Computed values

With r²SCAN with the RPA's correction, we obtain for the neutral point defect V_Pd in L11 PdAg an energy of a vacancy of Pd with the RPA's correction of 1.69 eV.